DFT results

We ran r2SCAN on Mg on Si's site at the Si core of the Frank partial of vacancy type in SiC (P63mc) (4H polytype, Burgers vector 1/4[0001], line along ⟨11-20⟩, fault plane (0001), lowest core structure found, one defect per 12.3 Å of line) (remark: not checked against measurements) and found that its (+1/0) transition level above the bulk valence band maximum for the defect at the dislocation core is 0.62 eV, its (0/-1) transition level above the bulk valence band maximum for the defect at the dislocation core is 1.32 eV, its +1/0 charge-state transition energy in the bulk crystal, away from the dislocation, referenced to the bulk valence band edge is 0.06 eV, its 0/-1 charge-state transition energy in the bulk crystal, away from the dislocation, referenced to the bulk valence band edge is 0.43 eV and its -1/-2 charge-state transition energy in the bulk crystal, away from the dislocation, referenced to the bulk valence band edge is 0.89 eV.

When Pt dopant replacing Si at the Frank partial bounding an intrinsic stacking fault in cubic Si (#227) (Burgers vector 1/3⟨111⟩, line along ⟨110⟩, fault plane (111), core structure: 5/7 ring, with every atom fourfold, one defect per 15.4 Å of line) is calculated with r2SCAN (remark: not checked against measurements), the (0/-1) transition level above the bulk valence band maximum for the defect at the dislocation core is 0.49 eV, the +1/0 charge-state transition energy in the bulk crystal, away from the dislocation, referenced to the bulk valence band edge is 0.25 eV and the 0/-1 charge-state transition energy in the bulk crystal, away from the dislocation, referenced to the bulk valence band edge is 0.66 eV.

When Ni on Ga's site at the As core of the 90° Shockley partial in GaAs (F-43m) (Burgers vector 1/6⟨112⟩, line along ⟨110⟩, glide plane (111), core structure: glide set, with the double-period reconstruction, one defect per 16.0 Å of line) is calculated with HSE06 on r²SCAN geometries (remark: not checked against measurements; includes the potential of a charged line, which depends on the cell), the (-1/-2) transition level above the bulk valence band maximum for the defect at the dislocation core is 0.46 eV.

When O on P's site at the In core of the perfect 60° dislocation in cubic InP (#216) (Burgers vector 1/2⟨110⟩, line along ⟨110⟩, glide plane (111), core structure: glide set, with a 5/7 ring and a single period, one defect per 16.7 Å of line) is calculated with HSE06 on r²SCAN geometries (remark: not checked against measurements; includes the potential of a charged line, which depends on the cell), the (+1/0) transition level above the bulk valence band maximum for the defect at the dislocation core is 0.81 eV and the (0/-1) transition level above the bulk valence band maximum for the defect at the dislocation core is 0.93 eV.